First-principles data

crystal, symmetry, functional, distance to the next valence band [eV]
Rb6H4S, Cmcm, r2SCAN+rVV10, 0.00
La2MgHfO6, R-3, r2SCAN meta-GGA, 0.18